lanthanum-doped wurtzite GaN (33.3% of cation sites), (0001) film at +3% biaxial strain, one quasi-random Ga32La16N48 cell, single domain
functional: r²SCAN+rVV10
clamped-ion term e33^(0): -0.86 C m⁻²
e33 − e33^(0), with e33^(0) the clamped-ion term: 2.04 C m⁻²
clamped-ion elastic constant C33: 296 GPa

wurtzite AlN with Zn on 8.33% of the cation sites and Zr on 8.33% of the cation sites, stress-free, one quasi-random Al40Zn4Zr4N48 cell, single domain
functional: r²SCAN+rVV10
clamped-ion term e33^(0): -0.53 C m⁻²
e33 − e33^(0), with e33^(0) the clamped-ion term: 2.29 C m⁻²
clamped-ion elastic constant C33: 438 GPa

P-doped wurtzite AlN (8.33% anion substitution), stress-free, Al48P4N44 cell, single domain
functional: r²SCAN+rVV10
clamped-ion term e33^(0): -0.44 C m⁻²
e33 − e33^(0), with e33^(0) the clamped-ion term: 1.98 C m⁻²
clamped-ion elastic constant C33: 444 GPa

wurtzite GaN with Ca on 8.33% of the cation sites and Ti on 8.33% of the cation sites, stress-free, one quasi-random Ga40Ca4Ti4N48 cell, single domain
functional: r²SCAN+rVV10
clamped-ion term e33^(0): -0.88 C m⁻²
e33 − e33^(0), with e33^(0) the clamped-ion term: 2.03 C m⁻²
clamped-ion elastic constant C33: 408 GPa

Pca21-phase Hf0.5Zr0.5O2 doped with 3.12% La and 3.12% Al (cation-site basis) and containing 1.56% compensating O vacancies (O-site basis), stress-free, one quasi-random Hf15Zr15LaAlO63 cell, single domain, axis 1 the long one and 3 along the polarization as counted from fluorite
functional: r²SCAN+rVV10
clamped-ion term e33^(0): 0.55 C m⁻²
e33 − e33^(0), with e33^(0) the clamped-ion term: -2.23 C m⁻²
clamped-ion elastic constant C33: 421 GPa

Pca2₁ ZrO2 with Ga on 3.12% and Nb on 3.12% of the cation sites, stress-free, one quasi-random Zr30GaNbO64 cell, single domain, axis 1 the long one and 3 along the polarization as counted from fluorite
functional: r²SCAN+rVV10
clamped-ion term e33^(0): 0.65 C m⁻²
e33 − e33^(0), with e33^(0) the clamped-ion term: -2.46 C m⁻²
clamped-ion elastic constant C33: 428 GPa

layer-ordered wurtzite AlN with In on 16.7% of cation sites, all in every second (0001) cation layer, stress-free, Al40In8N48 cell, single domain
functional: r²SCAN+rVV10
clamped-ion term e33^(0): -0.52 C m⁻²
e33 − e33^(0), with e33^(0) the clamped-ion term: 1.84 C m⁻²
clamped-ion elastic constant C33: 454 GPa

polar orthorhombic (Pca21) ZrO2 with Lu on 6.25% of the cation sites and compensating vacancies on 1.56% of the O sites, (111) film at -2% biaxial strain, one quasi-random Zr30Lu2O63 cell, single domain, axis 1 the long one and 3 along the polarization as counted from fluorite
functional: r²SCAN+rVV10
clamped-ion term e33^(0): 0.62 C m⁻²
e33 − e33^(0), with e33^(0) the clamped-ion term: -2.57 C m⁻²
clamped-ion elastic constant C33: 439 GPa

wurtzite GaN with Be on 12.5% of the cation sites and compensating vacancies on 4.17% of the N sites, stress-free, one quasi-random Ga42Be6N46 cell, single domain
functional: r²SCAN+rVV10
clamped-ion term e33^(0): -0.76 C m⁻²
e33 − e33^(0), with e33^(0) the clamped-ion term: 1.50 C m⁻²
clamped-ion elastic constant C33: 442 GPa

HfO2:Ti (Pca2₁, Ti on 6.25% of cation sites), (111) film at +1% biaxial strain, one quasi-random Hf30Ti2O64 cell, single domain, axis 1 the long one and 3 along the polarization as counted from fluorite
functional: r²SCAN+rVV10
clamped-ion term e33^(0): 0.63 C m⁻²
e33 − e33^(0), with e33^(0) the clamped-ion term: -2.46 C m⁻²
clamped-ion elastic constant C33: 448 GPa

boron-doped wurtzite AlN (8.33% of cation sites), (0001) film at -2% biaxial strain, one quasi-random Al44B4N48 cell, single domain
functional: r²SCAN+rVV10
clamped-ion term e33^(0): -0.55 C m⁻²
e33 − e33^(0), with e33^(0) the clamped-ion term: 1.48 C m⁻²
clamped-ion elastic constant C33: 536 GPa

polar orthorhombic (Pca21) HfO2 with Al on 3.12% of the cation sites, Gd on 3.12% of the cation sites and compensating vacancies on 1.56% of the O sites, stress-free, one quasi-random Hf30AlGdO63 cell, single domain, axis 1 the long one and 3 along the polarization as counted from fluorite
functional: r²SCAN+rVV10
clamped-ion term e33^(0): 0.57 C m⁻²
e33 − e33^(0), with e33^(0) the clamped-ion term: -2.01 C m⁻²
clamped-ion elastic constant C33: 448 GPa

Al-doped polar orthorhombic Hf0.5Zr0.5O2 (Pca2₁) with Al on 6.25% of cation sites and charge-compensating vacancies on 1.56% of O sites, stress-free, one quasi-random Hf15Zr15Al2O63 cell, single domain, axis 1 the long one and 3 along the polarization as counted from fluorite
functional: r²SCAN+rVV10
clamped-ion term e33^(0): 0.56 C m⁻²
e33 − e33^(0), with e33^(0) the clamped-ion term: -1.93 C m⁻²
clamped-ion elastic constant C33: 448 GPa

polar o-phase Hf0.5Zr0.5O2 (Pca2_1) doped with Al on 6.25% of cation sites, with 1.56% of the O sites vacant for charge compensation and a further 1.56% vacant uncompensated, stress-free, one quasi-random Hf15Zr15Al2O62 cell, single domain, axis 1 the long one and 3 along the polarization as counted from fluorite
functional: r²SCAN+rVV10
clamped-ion term e33^(0): 0.57 C m⁻²
e33 − e33^(0), with e33^(0) the clamped-ion term: -2.14 C m⁻²
clamped-ion elastic constant C33: 439 GPa

indium-doped wurtzite AlN (33.3% of cation sites), (0001) film at -3% biaxial strain, one quasi-random Al32In16N48 cell, single domain
functional: r²SCAN+rVV10
clamped-ion term e33^(0): -0.72 C m⁻²
e33 − e33^(0), with e33^(0) the clamped-ion term: 1.58 C m⁻²
clamped-ion elastic constant C33: 479 GPa

ZrO2 in the polar orthorhombic Pca2_1 structure doped with Si at 6.25% of cation sites and containing uncompensated O vacancies at 3.12% of O sites, stress-free, one quasi-random Zr30Si2O62 cell, single domain, axis 1 the long one and 3 along the polarization as counted from fluorite
functional: r²SCAN+rVV10
clamped-ion term e33^(0): 0.56 C m⁻²
e33 − e33^(0), with e33^(0) the clamped-ion term: -1.88 C m⁻²
clamped-ion elastic constant C33: 433 GPa

Mg and Ti co-doped wurtzite AlN (8.33% and 8.33% of cation sites, respectively), (0001) film at +1% biaxial strain, one quasi-random Al40Mg4Ti4N48 cell, single domain
functional: r²SCAN+rVV10
clamped-ion term e33^(0): -0.42 C m⁻²
e33 − e33^(0), with e33^(0) the clamped-ion term: 2.51 C m⁻²
clamped-ion elastic constant C33: 416 GPa

polar orthorhombic (Pca21) HfO2 with Sr on 3.12% of the cation sites and compensating vacancies on 1.56% of the O sites, (111) film at +2% biaxial strain, one quasi-random Hf31SrO63 cell, single domain, axis 1 the long one and 3 along the polarization as counted from fluorite
functional: r²SCAN+rVV10
clamped-ion term e33^(0): 0.57 C m⁻²
e33 − e33^(0), with e33^(0) the clamped-ion term: -1.94 C m⁻²
clamped-ion elastic constant C33: 424 GPa

Na and In co-doped wurtzite ZnO (8.33% and 8.33% of cation sites, respectively), stress-free, one quasi-random Zn40Na4In4O48 cell, single domain
functional: r²SCAN+rVV10
clamped-ion term e33^(0): -0.55 C m⁻²
e33 − e33^(0), with e33^(0) the clamped-ion term: 1.99 C m⁻²
clamped-ion elastic constant C33: 284 GPa

polar o-phase Hf0.5Zr0.5O2 (Pca2_1) doped with La on 6.25% of cation sites, with 1.56% of the O sites vacant for charge compensation and a further 3.12% vacant uncompensated, stress-free, one quasi-random Hf15Zr15La2O61 cell, single domain, axis 1 the long one and 3 along the polarization as counted from fluorite
functional: r²SCAN+rVV10
clamped-ion term e33^(0): 0.58 C m⁻²
e33 − e33^(0), with e33^(0) the clamped-ion term: -2.29 C m⁻²
clamped-ion elastic constant C33: 407 GPa

boron-doped wurtzite Al0.67Sc0.33N (16.7% of cation sites), (0001) film at -1% biaxial strain, one quasi-random Al24Sc16B8N48 cell, single domain
functional: r²SCAN+rVV10
clamped-ion term e33^(0): -0.49 C m⁻²
e33 − e33^(0), with e33^(0) the clamped-ion term: 2.63 C m⁻²
clamped-ion elastic constant C33: 399 GPa

gallium-doped wurtzite Al0.75Sc0.25N (25% of cation sites), stress-free, one quasi-random Al24Sc12Ga12N48 cell, single domain
functional: r²SCAN+rVV10
clamped-ion term e33^(0): -0.64 C m⁻²
e33 − e33^(0), with e33^(0) the clamped-ion term: 2.56 C m⁻²
clamped-ion elastic constant C33: 391 GPa

polar orthorhombic (Pca21) ZrO2 with Ce on 6.25% of the cation sites, (111) film at -3% biaxial strain, one quasi-random Zr30Ce2O64 cell, single domain, axis 1 the long one and 3 along the polarization as counted from fluorite
functional: r²SCAN+rVV10
clamped-ion term e33^(0): 0.67 C m⁻²
e33 − e33^(0), with e33^(0) the clamped-ion term: -3.62 C m⁻²
clamped-ion elastic constant C33: 452 GPa

wurtzite ZnO with substitutional Li on 8.33% of cations, charge-compensated by O vacancies on 4.17% of the O sublattice, stress-free, one quasi-random Zn44Li4O46 cell, single domain
functional: r²SCAN+rVV10
clamped-ion term e33^(0): -0.61 C m⁻²
e33 − e33^(0), with e33^(0) the clamped-ion term: 1.92 C m⁻²
clamped-ion elastic constant C33: 299 GPa

(C, O)-codoped wurtzite Al0.67Sc0.33N (2.08% and 2.08% of anion sites, respectively), stress-free, one quasi-random Al32Sc16CN46O cell, single domain
functional: r²SCAN+rVV10
clamped-ion term e33^(0): -0.50 C m⁻²
e33 − e33^(0), with e33^(0) the clamped-ion term: 3.03 C m⁻²
clamped-ion elastic constant C33: 361 GPa

lutetium-doped wurtzite AlN (41.7% of cation sites), stress-free, one quasi-random Al28Lu20N48 cell, single domain
functional: r²SCAN+rVV10
clamped-ion term e33^(0): -0.48 C m⁻²
e33 − e33^(0), with e33^(0) the clamped-ion term: 2.78 C m⁻²
clamped-ion elastic constant C33: 346 GPa

Ca-doped polar orthorhombic Hf0.5Zr0.5O2 (Pca2₁) with Ca on 3.12% of cation sites and charge-compensating vacancies on 1.56% of O sites, (001) film at -2% biaxial strain, one quasi-random Zr16Hf15CaO63 cell, single domain, axis 1 the long one and 3 along the polarization as counted from fluorite
functional: r²SCAN+rVV10
remark: functionals disagree widely
clamped-ion term e33^(0): 0.64 C m⁻²
e33 − e33^(0), with e33^(0) the clamped-ion term: -1.45 C m⁻²

Zn and Zr co-doped wurtzite GaN (8.33% and 8.33% of cation sites, respectively), stress-free, one quasi-random Ga40Zn4Zr4N48 cell, single domain
functional: r²SCAN+rVV10
clamped-ion term e33^(0): -0.92 C m⁻²
e33 − e33^(0), with e33^(0) the clamped-ion term: 2.12 C m⁻²
clamped-ion elastic constant C33: 427 GPa

wurtzite Al0.75Sc0.25N with Gd on 16.7% of the cation sites, stress-free, one quasi-random Al28Sc12Gd8N48 cell, single domain
functional: r²SCAN+rVV10
clamped-ion term e33^(0): -0.55 C m⁻²
e33 − e33^(0), with e33^(0) the clamped-ion term: 2.89 C m⁻²
clamped-ion elastic constant C33: 341 GPa

polar orthorhombic (Pca21) ZrO2 with La on 6.25% of the cation sites and compensating vacancies on 1.56% of the O sites, with the dopants filling adjacent cation planes in turn, normal to the polar phase's c axis, stress-free, Zr30La2O63 cell, single domain, axis 1 the long one and 3 along the polarization as counted from fluorite
functional: r²SCAN+rVV10
clamped-ion term e33^(0): 0.59 C m⁻²
e33 − e33^(0), with e33^(0) the clamped-ion term: -2.39 C m⁻²
clamped-ion elastic constant C33: 399 GPa

Li and Ti co-doped wurtzite GaN (12.5% and 25% of cation sites, respectively), stress-free, one quasi-random Ga30Ti12Li6N48 cell, single domain
functional: r²SCAN+rVV10
remark: functionals disagree widely
clamped-ion term e33^(0): -0.95 C m⁻²
e33 − e33^(0), with e33^(0) the clamped-ion term: 2.33 C m⁻²

Mg and Si co-doped wurtzite AlN (16.7% and 16.7% of cation sites, respectively), (0001) film at -3% biaxial strain, one quasi-random Al32Mg8Si8N48 cell, single domain
functional: r²SCAN+rVV10
clamped-ion term e33^(0): -0.55 C m⁻²
e33 − e33^(0), with e33^(0) the clamped-ion term: 1.48 C m⁻²
clamped-ion elastic constant C33: 531 GPa